Computed values

[mTASK] Au2CuSn3(100) (space group C2/m, monoclinic), 19.5 Å film: theoretical band gap = 0.00 eV
[BLYP] Al2O3 (space group P21/c), (001) surface, 7.5 Å film: electron affinity = 3.74 eV [expt.: Al2O3 (amorphous): electron affinity 3 eV]
[PBEsol+DMFT] NdNi2GeSb (space group P4/nmm, tetragonal): largest lasting moment of a d shell in the paramagnet = 0.055 μB, largest instantaneous moment of a d shell = 0.983 μB, mass enhancement of the quasiparticles = 1.199
[DFT-r2SCAN] Fe11Si5 (space group Pm-3m, cubic), Si-site Sb (site 2 of 3), 20% Sb: density of states within about 0.4 eV of the Fermi level = 0.625 states/eV per atom, spin polarisation near the Fermi level = -40.21 %, net spin moment of the cell = 23.92 μB, largest spin moment on one atom = 2.868 μB
[DFT-HSE06] Mg2ScSbO6 (space group R3), neutral Sc vacancy, 40-atom cell, from the pure elements (remark: doubtful: it includes the strain energy of another functional's geometry): formation energy = 14.53 eV
[DFT-PBEsol] La3Zn2Al, (110) slab, about 13 Å thick, with Ga for the outermost Al: work function = 3.06 eV
[DFT-r2SCAN] MgSc4PtCu2 (space group R-3m), (10-10) surface, 6.7 Å film: work function = 3.38 eV
[rVV10] HfTiSnS6 (space group Cm, monoclinic), free-standing 2D crystal, 1 layer: cleavage energy = 0.37 J/m²
[DFT-PBEsol] PtPd14Bi (space group Amm2, orthorhombic), neutral Pd vacancy defect (site 2 of 7), 32-atom cell, from the pure elements: formation energy = 1.25 eV
[HSEsol] La3Rh2CuIn3(10-10) (space group P-62m, hexagonal), 6.5 Å film: theoretical band gap = 0.00 eV
[r2SCAN+SOC] Au2Cu3 (space group R-3m), neutral Cu vacancy, 35-atom cell, Cu-rich (remark: doubtful: it includes the strain energy of another functional's geometry): formation energy = 0.48 eV
[r2SCAN+rVV10] GaAl3As4 (space group R3m, rhombohedral), Al-site Pb (site 4 of 6), 1 in 18 (remark: doubtful): net spin moment of the cell = 0.246 μB, largest spin moment on one atom = 0.027 μB